clean (110) facet of W, reaction Hf(NMe2)4 → Hf(NMe2)3* + NMe2* (Hf(NMe2)4 = tetrakis(dimethylamido)hafnium) at a full inhibitor layer of 1,3-dimethylimidazol-2-ylidene (bound by IMe → C5H7N2* + ½ H2; 3.4 per nm²), less one molecule per cell,, surface cell area 1.48 nm² / r2SCAN+rVV10 / r‡(Hf–N) for the reacting atoms 2.75 Å / r‡(N–W) for the reacting atoms 2.71 Å